First-principles data

[G0W0 from r2SCAN] MgZnSnO4 (Imma): calculated minimum direct G0W0 band gap without excitonic effects = 4.73 eV